How well do first-principles methods describe gordonite (MgAl2(PO4)2(OH)2·8H2O)?

Density
- expt.: 2.23 g/cm³ (gordonite)
- expt.: 2.22 g/cm³ (gordonite, triclinic, calculated from X-ray cell)
- calculated, DFT (r2SCAN): 2.25 g/cm³